DFT-PBEsol run on In2Al2AsSb3 [C2] finished: volume per atom = 30.0 Å³ per atom
DFT-r2SCAN run on In2Al2As3Sb [R3m], +3% uniaxial strain along [1-100], other dimensions held finished: calculated E_gap = 0.00 eV
DFT-r2SCAN run on IrYPO [P4/nmm] finished: volume per atom = 15.6 Å³ per atom
DFT-PBEsol run on HfIrSn [F-43m] finished: volume per atom = 20.8 Å³ per atom
DFT (LDA) run on AlY2N3 [Immm], +0.8% biaxial strain in the (010) plane finished: total energy per atom referenced to zero strain = 2.169 meV atom⁻¹, ⟨σ_∥⟩ (tension positive) = 3.303 GPa
DFT-HSE06 run on SnZnZrAg [Pmmm] finished: calculated E_gap = 0.00 eV
DFT-PBEsol run on 4H-SiC [P63mc], started as P63mc finished: Debye temperature (elastic) = 1144 K [experiment: Debye temperature = 1300 K (4H, 300 K)]
DFT (LDA) run on Ga2Ni3Ba [P6/mmm] finished: DOS within ~0.2 eV of E_F = 0.402 states/eV per atom
MACE-MPA-0 (machine-learned potential) run on RhHfP [P-62m] finished: lowest Γ-point phonon frequency excluding acoustic modes (imaginary reported as negative) = 72.29 cm^-1
DFT-PBEsol run on Ag2PbCdCl6 [R3] finished: lowest Γ-point phonon frequency excluding acoustic modes (imaginary reported as negative) = 39.94 cm^-1
DFT-HSE06 run on Tl2SCl4IBr [I4mm] (remark: without LO-TO splitting) finished: ω_max(Γ) = 335 cm^-1
DFT-PBEsol run on Mg2CdHgSe4 [I-4] finished: volume per atom = 27.3 Å³ per atom